First-principles data

Within anisotropic Eliashberg theory in r2SCAN, Li3YIn4 in Fmm2 (spin-orbit: if heavy) is found to have an anisotropic Migdal–Eliashberg critical temperature Tc (r²SCAN, SOC-corrected where applicable) of 1.7 K.
Nd2Cu2Cd in Cmmm was studied in GGA-PBEsol, where its heat of formation equals -0.2 eV per atom.